Computed values

Calculations on N on O's site near the interface of amorphous SiO2 on amorphous InGaZnO4 (model 2) (6.4 Å into the amorphous InGaZnO4 from interface 1) with TASK (remark: one site in one model; shallow levels aren't counted; includes a wider rearrangement of the stack; a more oxidized form may be more stable) yield a preferred charge state for a Fermi level at the valence band top of amorphous InGaZnO₄ of 5 e. With hybrid DFT (HSE06), we obtain for near-interfacial V_O defect with one N atom added, a-Al₂O₃ on a-InGaZnO₄ (1.5 Å into the amorphous InGaZnO4 from interface 1) (remark: one site in one model; shallow levels aren't counted; the passivant doesn't stay bonded at the defect; the defect moves or rebonds away from this site; a nearby site is lower; a lower state of another sort isn't counted; includes a wider rearrangement of the stack; a more oxidized form may be more stable; its depth differs with its charge) a preferred charge state for a Fermi level at the valence band top of amorphous InGaZnO₄ of 5 e. Calculations on oxygen interstitial close to the amorphous HfO₂/amorphous InGaZnO₄ interface (3.2 Å into the amorphous HfO2 from interface 2, bonded to 1 Hf + 1 O at charge +2, bonded to 1 Ga + 2 In + 1 Zn at charge -2) with TASK (remark: one site in one model; shallow levels aren't counted; the defect moves or rebonds away from this site; its depth differs with its charge) yield a preferred charge state for a Fermi level at the valence band top of amorphous InGaZnO₄ of 0.00 e and a stable charge state at the CBM of amorphous InGaZnO₄ of -2 e.